transition-state theory on RPBE with r²SCAN+rVV10's prefactor run on isolated Cu adatom at an Si-alloyed A-type step edge on Cu(111) (Si in alternate edge sites) (remark: the same calculation in r2SCAN+rVV10 missed its lab check on barriers; the added element's arrangement is assumed) finished: adatom jump rate per path on the terrace at 25 °C = 8.1e+10 s⁻¹